formula, space group, method, total magnetic moment per atom [μ_B/atom]
barium nickel boride (BaNi12B6), R-3m, r2SCAN, 0.00
Ag3BiSe4, C2/m, r2SCAN+rVV10, 0.00